Calculated properties

sodium antimony hexafluoride (space group Fm-3m), gap: HSE06, wavelength: 589, thickness: 500 / r²SCAN with independent particles and HSE06's gap, where absorption reaches 1 per μm / photon energy at which the absorption coefficient reaches 1 μm⁻¹ 8.42 eV
L10 PtZn / DFT-r2SCAN / enthalpy of formation -0.63 eV per atom